| Compound | Space group | Functional | Result |
|---|---|---|---|
| Ir$_{2}$Sr$_{2}$Ge | Immm, orthorhombic | r²SCAN | charge-current spin polarization P$_{j}$ (majority spin positive) 0.00 %; minimum plasma energy ħω_p over all directions 1.88 eV; plasma frequency maximized over polarization directions 5.13 eV; product of bulk resistivity and electron mean free path 15.6 10⁻¹⁶ Ω m²; ρ$_{0λ}$ along the optimal transport axis 10.4 10⁻¹⁶ Ω m²; ρ × λ (worst-case axis) 58.5 10⁻¹⁶ Ω m² |
| delta-Al$_{3}$Ni$_{2}$ | P$\bar{3}$m1, trigonal | r²SCAN | charge-current spin polarization P$_{j}$ (majority spin positive) 0.00 %; minimum plasma energy ħω_p over all directions 4.46 eV; plasma frequency maximized over polarization directions 5.75 eV; product of bulk resistivity and electron mean free path 14.3 10⁻¹⁶ Ω m²; ρ$_{0λ}$ along the optimal transport axis 12.4 10⁻¹⁶ Ω m²; ρ × λ (worst-case axis) 20.9 10⁻¹⁶ Ω m² |
| Al$_{3}$Ni$_{4}$Ta | R$\bar{3}$m, rhombohedral | r²SCAN | charge-current spin polarization P$_{j}$ (majority spin positive) 0.00 %; minimum plasma energy ħω_p over all directions 3.59 eV; plasma frequency maximized over polarization directions 3.61 eV; product of bulk resistivity and electron mean free path 14.4 10⁻¹⁶ Ω m²; ρ$_{0λ}$ along the optimal transport axis 14.2 10⁻¹⁶ Ω m²; ρ × λ (worst-case axis) 14.5 10⁻¹⁶ Ω m² |
| BiBa$_{2}$O$_{4}$ | I4/mmm, tetragonal | r²SCAN | charge-current spin polarization P$_{j}$ (majority spin positive) 0.00 %; minimum plasma energy ħω_p over all directions 0.15 eV; plasma frequency maximized over polarization directions 3.43 eV; product of bulk resistivity and electron mean free path 45.2 10⁻¹⁶ Ω m²; ρ$_{0λ}$ along the optimal transport axis 30.2 10⁻¹⁶ Ω m²; rms group velocity of electrons at the Fermi energy 7.28 10⁵ m/s |
| NiSc$_{3}$C$_{4}$ | Immm, orthorhombic | r²SCAN | charge-current spin polarization P$_{j}$ (majority spin positive) 0.00 %; minimum plasma energy ħω_p over all directions 1.62 eV; plasma frequency maximized over polarization directions 3.33 eV; product of bulk resistivity and electron mean free path 28.0 10⁻¹⁶ Ω m²; ρ$_{0λ}$ along the optimal transport axis 18.9 10⁻¹⁶ Ω m²; ρ × λ (worst-case axis) 60.2 10⁻¹⁶ Ω m² |
| Zn$_{4}$Pt$_{2}$Ca | P4$_{2}$/mnm, tetragonal | r²SCAN | charge-current spin polarization P$_{j}$ (majority spin positive) 0.00 %; minimum plasma energy ħω_p over all directions 5.30 eV; plasma frequency maximized over polarization directions 6.90 eV; product of bulk resistivity and electron mean free path 13.4 10⁻¹⁶ Ω m²; ρ$_{0λ}$ along the optimal transport axis 9.7 10⁻¹⁶ Ω m²; ρ × λ (worst-case axis) 16.4 10⁻¹⁶ Ω m² |
| NbHf$_{3}$C$_{4}$ | R$\bar{3}$m, rhombohedral | r²SCAN | charge-current spin polarization P$_{j}$ (majority spin positive) 0.00 %; minimum plasma energy ħω_p over all directions 3.89 eV; plasma frequency maximized over polarization directions 4.40 eV; product of bulk resistivity and electron mean free path 17.0 10⁻¹⁶ Ω m²; ρ$_{0λ}$ along the optimal transport axis 15.8 10⁻¹⁶ Ω m²; ρ × λ (worst-case axis) 20.0 10⁻¹⁶ Ω m² |
| Hf$_{3}$LiN$_{4}$ | I4/mmm, tetragonal | r²SCAN | charge-current spin polarization P$_{j}$ (majority spin positive) 0.00 %; minimum plasma energy ħω_p over all directions 4.13 eV; plasma frequency maximized over polarization directions 5.40 eV; product of bulk resistivity and electron mean free path 18.0 10⁻¹⁶ Ω m²; ρ$_{0λ}$ along the optimal transport axis 16.1 10⁻¹⁶ Ω m²; ρ × λ (worst-case axis) 23.4 10⁻¹⁶ Ω m² |
| Bi$_{3}$Ir | Pnma, orthorhombic | r²SCAN+D4 | charge-current spin polarization P$_{j}$ (majority spin positive) 0.00 %; rms group velocity of electrons at the Fermi energy 3.94 10⁵ m/s; minimum plasma energy ħω_p over all directions 2.25 eV; Drude plasma energy (maximum over directions) 3.57 eV; product of bulk resistivity and electron mean free path 25.8 10⁻¹⁶ Ω m²; ρ$_{0λ}$ along the optimal transport axis 17.1 10⁻¹⁶ Ω m² |
| Au$_{3}$Hf | Pmmn, orthorhombic | r²SCAN | charge-current spin polarization P$_{j}$ (majority spin positive) 0.00 %; minimum plasma energy ħω_p over all directions 3.70 eV; plasma frequency maximized over polarization directions 5.72 eV; product of bulk resistivity and electron mean free path 14.4 10⁻¹⁶ Ω m²; ρ$_{0λ}$ along the optimal transport axis 9.8 10⁻¹⁶ Ω m²; ρ × λ (worst-case axis) 22.2 10⁻¹⁶ Ω m² |
| Nb$_{2}$Se$_{3}$ | P2$_{1}$/m, monoclinic | r²SCAN+rVV10 | charge-current spin polarization P$_{j}$ (majority spin positive) 0.00 %; rms group velocity of electrons at the Fermi energy 2.53 10⁵ m/s; minimum plasma energy ħω_p over all directions 1.28 eV; product of bulk resistivity and electron mean free path 43.0 10⁻¹⁶ Ω m²; ρ$_{0λ}$ along the optimal transport axis 25.8 10⁻¹⁶ Ω m²; ρ × λ (worst-case axis) 69.7 10⁻¹⁶ Ω m² |
| NaCl-type scandium monosulfide | - | r²SCAN | charge-current spin polarization P$_{j}$ (majority spin positive) 0.00 %; minimum plasma energy ħω_p over all directions 6.71 eV; plasma frequency maximized over polarization directions 6.71 eV; product of bulk resistivity and electron mean free path 8.6 10⁻¹⁶ Ω m²; ρ$_{0λ}$ along the optimal transport axis 8.6 10⁻¹⁶ Ω m²; ρ × λ (worst-case axis) 8.6 10⁻¹⁶ Ω m² |
| SnNi$_{2}$Mg$_{2}$ | P$\bar{3}$m1, trigonal | r²SCAN+rVV10 | charge-current spin polarization P$_{j}$ (majority spin positive) 0.00 %; rms group velocity of electrons at the Fermi energy 6.70 10⁵ m/s; minimum plasma energy ħω_p over all directions 4.76 eV; product of bulk resistivity and electron mean free path 10.0 10⁻¹⁶ Ω m²; ρ$_{0λ}$ along the optimal transport axis 8.8 10⁻¹⁶ Ω m²; ρ × λ (worst-case axis) 13.9 10⁻¹⁶ Ω m² |
| Bi$_{3}$Ba$_{2}$ | Immm, orthorhombic | r²SCAN+rVV10 | charge-current spin polarization P$_{j}$ (majority spin positive) 0.00 %; rms group velocity of electrons at the Fermi energy 6.68 10⁵ m/s; minimum plasma energy ħω_p over all directions 1.04 eV; product of bulk resistivity and electron mean free path 26.9 10⁻¹⁶ Ω m²; ρ$_{0λ}$ along the optimal transport axis 12.7 10⁻¹⁶ Ω m²; ρ × λ (worst-case axis) 188.2 10⁻¹⁶ Ω m² |
| GaCdBa$_{3}$ | Cmcm, orthorhombic | r²SCAN+rVV10 | charge-current spin polarization P$_{j}$ (majority spin positive) 0.00 %; rms group velocity of electrons at the Fermi energy 4.28 10⁵ m/s; minimum plasma energy ħω_p over all directions 1.41 eV; product of bulk resistivity and electron mean free path 31.0 10⁻¹⁶ Ω m²; ρ$_{0λ}$ along the optimal transport axis 22.1 10⁻¹⁶ Ω m²; ρ × λ (worst-case axis) 117.8 10⁻¹⁶ Ω m² |
| NbTaC$_{2}$ | R$\bar{3}$m, rhombohedral | r²SCAN | charge-current spin polarization P$_{j}$ (majority spin positive) 0.00 %; minimum plasma energy ħω_p over all directions 6.71 eV; plasma frequency maximized over polarization directions 7.41 eV; product of bulk resistivity and electron mean free path 8.1 10⁻¹⁶ Ω m²; ρ$_{0λ}$ along the optimal transport axis 7.7 10⁻¹⁶ Ω m²; ρ × λ (worst-case axis) 9.0 10⁻¹⁶ Ω m² |
| molybdenum diphosphide | Cmc2$_{1}$, orthorhombic | r²SCAN+rVV10 | charge-current spin polarization P$_{j}$ (majority spin positive) 0.00 %; rms group velocity of electrons at the Fermi energy 3.82 10⁵ m/s; minimum plasma energy ħω_p over all directions 1.83 eV; product of bulk resistivity and electron mean free path 48.3 10⁻¹⁶ Ω m²; ρ$_{0λ}$ along the optimal transport axis 34.7 10⁻¹⁶ Ω m²; ρ × λ (worst-case axis) 93.1 10⁻¹⁶ Ω m² |
| AlPd$_{3}$Ca$_{2}$ | R$\bar{3}$m, rhombohedral | r²SCAN | charge-current spin polarization P$_{j}$ (majority spin positive) 0.00 %; minimum plasma energy ħω_p over all directions 3.85 eV; plasma frequency maximized over polarization directions 5.42 eV; product of bulk resistivity and electron mean free path 15.8 10⁻¹⁶ Ω m²; ρ$_{0λ}$ along the optimal transport axis 11.3 10⁻¹⁶ Ω m²; ρ × λ (worst-case axis) 19.7 10⁻¹⁶ Ω m² |
| PbPd$_{2}$K | P6$_{3}$/mmc, hexagonal | r²SCAN | charge-current spin polarization P$_{j}$ (majority spin positive) 0.00 %; minimum plasma energy ħω_p over all directions 1.46 eV; plasma frequency maximized over polarization directions 5.24 eV; product of bulk resistivity and electron mean free path 19.9 10⁻¹⁶ Ω m²; ρ$_{0λ}$ along the optimal transport axis 14.2 10⁻¹⁶ Ω m²; ρ × λ (worst-case axis) 105.5 10⁻¹⁶ Ω m² |
| TaTi$_{2}$Ge$_{2}$ | P4/mbm, tetragonal | r²SCAN | charge-current spin polarization P$_{j}$ (majority spin positive) 0.00 %; minimum plasma energy ħω_p over all directions 3.07 eV; plasma frequency maximized over polarization directions 3.81 eV; product of bulk resistivity and electron mean free path 18.4 10⁻¹⁶ Ω m²; ρ$_{0λ}$ along the optimal transport axis 13.3 10⁻¹⁶ Ω m²; ρ × λ (worst-case axis) 22.6 10⁻¹⁶ Ω m² |
| Zr2InC MAX phase | P63/mmc | r²SCAN | charge-current spin polarization P$_{j}$ (majority spin positive) 0.00 %; minimum plasma energy ħω_p over all directions 1.81 eV; plasma frequency maximized over polarization directions 4.51 eV; product of bulk resistivity and electron mean free path 21.7 10⁻¹⁶ Ω m²; ρ$_{0λ}$ along the optimal transport axis 16.0 10⁻¹⁶ Ω m²; ρ × λ (worst-case axis) 76.1 10⁻¹⁶ Ω m² |
| PdRuSr$_{4}$ | C2/c, monoclinic | r²SCAN | charge-current spin polarization P$_{j}$ (majority spin positive) 12 %; minimum plasma energy ħω_p over all directions 1.52 eV; plasma frequency maximized over polarization directions 2.94 eV; product of bulk resistivity and electron mean free path 39.1 10⁻¹⁶ Ω m²; ρ$_{0λ}$ along the optimal transport axis 22.0 10⁻¹⁶ Ω m²; ρ × λ (worst-case axis) 74.5 10⁻¹⁶ Ω m² |
| GaRu$_{3}$Sr$_{2}$ | R$\bar{3}$m, rhombohedral | r²SCAN | charge-current spin polarization P$_{j}$ (majority spin positive) -35 %; minimum plasma energy ħω_p over all directions 3.52 eV; plasma frequency maximized over polarization directions 4.95 eV; product of bulk resistivity and electron mean free path 12.7 10⁻¹⁶ Ω m²; ρ$_{0λ}$ along the optimal transport axis 10.4 10⁻¹⁶ Ω m²; ρ × λ (worst-case axis) 22.6 10⁻¹⁶ Ω m² |
| Ag$_{3}$Y$_{2}$ | I4/mmm, tetragonal | r²SCAN | charge-current spin polarization P$_{j}$ (majority spin positive) 0.00 %; minimum plasma energy ħω_p over all directions 4.06 eV; plasma frequency maximized over polarization directions 4.36 eV; product of bulk resistivity and electron mean free path 14.3 10⁻¹⁶ Ω m²; ρ$_{0λ}$ along the optimal transport axis 13.9 10⁻¹⁶ Ω m²; ρ × λ (worst-case axis) 15.2 10⁻¹⁶ Ω m² |
| Pt$_{3}$Li$_{2}$Ge | R$\bar{3}$m, rhombohedral | r²SCAN | charge-current spin polarization P$_{j}$ (majority spin positive) 0.00 %; minimum plasma energy ħω_p over all directions 4.10 eV; plasma frequency maximized over polarization directions 4.17 eV; product of bulk resistivity and electron mean free path 19.7 10⁻¹⁶ Ω m²; ρ$_{0λ}$ along the optimal transport axis 19.4 10⁻¹⁶ Ω m²; ρ × λ (worst-case axis) 20.2 10⁻¹⁶ Ω m² |
| KHf3Te6 | P-3m1 | r²SCAN | charge-current spin polarization P$_{j}$ (majority spin positive) 0.00 %; minimum plasma energy ħω_p over all directions 0.26 eV; plasma frequency maximized over polarization directions 2.90 eV; product of bulk resistivity and electron mean free path 42.6 10⁻¹⁶ Ω m²; ρ$_{0λ}$ along the optimal transport axis 28.5 10⁻¹⁶ Ω m²; rms group velocity of electrons at the Fermi energy 4.68 10⁵ m/s |
| BiPb$_{3}$Ba$_{4}$O$_{12}$ | P2/m, monoclinic | r²SCAN | charge-current spin polarization P$_{j}$ (majority spin positive) 0.00 %; minimum plasma energy ħω_p over all directions 1.50 eV; plasma frequency maximized over polarization directions 2.86 eV; product of bulk resistivity and electron mean free path 70.6 10⁻¹⁶ Ω m²; ρ$_{0λ}$ along the optimal transport axis 52.9 10⁻¹⁶ Ω m²; ρ × λ (worst-case axis) 171.6 10⁻¹⁶ Ω m² |
| Ir$_{2}$ScSi$_{2}$ | I4/mmm, tetragonal | r²SCAN | charge-current spin polarization P$_{j}$ (majority spin positive) 0.00 %; minimum plasma energy ħω_p over all directions 3.91 eV; plasma frequency maximized over polarization directions 5.44 eV; product of bulk resistivity and electron mean free path 15.5 10⁻¹⁶ Ω m²; ρ$_{0λ}$ along the optimal transport axis 11.1 10⁻¹⁶ Ω m²; ρ × λ (worst-case axis) 19.4 10⁻¹⁶ Ω m² |
| A15 V$_{3}$Sb | - | r²SCAN | charge-current spin polarization P$_{j}$ (majority spin positive) 0.00 %; minimum plasma energy ħω_p over all directions 1.87 eV; plasma frequency maximized over polarization directions 1.87 eV; product of bulk resistivity and electron mean free path 31.4 10⁻¹⁶ Ω m²; ρ$_{0λ}$ along the optimal transport axis 31.4 10⁻¹⁶ Ω m²; ρ × λ (worst-case axis) 31.4 10⁻¹⁶ Ω m² |
| B20 manganese monogermanide | - | r²SCAN | charge-current spin polarization P$_{j}$ (majority spin positive) 0.00 %; minimum plasma energy ħω_p over all directions 2.05 eV; plasma frequency maximized over polarization directions 2.05 eV; product of bulk resistivity and electron mean free path 29.7 10⁻¹⁶ Ω m²; ρ$_{0λ}$ along the optimal transport axis 29.7 10⁻¹⁶ Ω m²; ρ × λ (worst-case axis) 29.7 10⁻¹⁶ Ω m² |
| MgSc$_{3}$N | Pm$\bar{3}$m, cubic | r²SCAN | charge-current spin polarization P$_{j}$ (majority spin positive) 0.00 %; minimum plasma energy ħω_p over all directions 1.24 eV; plasma frequency maximized over polarization directions 1.24 eV; product of bulk resistivity and electron mean free path 43.8 10⁻¹⁶ Ω m²; ρ$_{0λ}$ along the optimal transport axis 43.8 10⁻¹⁶ Ω m²; ρ × λ (worst-case axis) 43.8 10⁻¹⁶ Ω m² |
| Al$_{2}$AuY | Cmcm, orthorhombic | r²SCAN | charge-current spin polarization P$_{j}$ (majority spin positive) 0.00 %; minimum plasma energy ħω_p over all directions 3.50 eV; plasma frequency maximized over polarization directions 3.83 eV; product of bulk resistivity and electron mean free path 24.8 10⁻¹⁶ Ω m²; ρ$_{0λ}$ along the optimal transport axis 21.9 10⁻¹⁶ Ω m²; ρ × λ (worst-case axis) 29.5 10⁻¹⁶ Ω m² |